DFT results

| Compound | Method | Remark | Ru-H distance in the transition state (breaking bond) [Å] | Magnitude of the transition state's imaginary frequency (rigid slab) [cm-1] | Net Bader charge on the adsorbate in the transition state [e] | Zero-point correction to the forward barrier [eV] |
|---|---|---|---|---|---|---|
| RuH2(PF3)* ⟶ RuH(PF3)* + H* dissociation on the mixed Ru/Si-terminated (110) facet of RuSi (CsCl type) | rev-vdW-DF2 | - | 2.10 | 60 | -0.95 | -0.08 |
| RuHOF3* → RuOF3* + H* on Ru(0001) | rev-vdW-DF2 | further bonds break past the saddle | 2.21 | 577 | -1.39 | -0.08 |
| *RuH2(PF3)2 → *RuH(PF3)2 + *H on RuAl(100) (Al-terminated) | rev-vdW-DF2 | - | 2.15 | 738 | -2.25 | -0.12 |